L10 AgAu(110), 4.1 Å slab by EAM (force field) → surface energy 1.05 J/m²
Cd4Mg3ZnSe3Te5 (space group Pm) by PW91 → mean electron effective mass 0.11 electron masses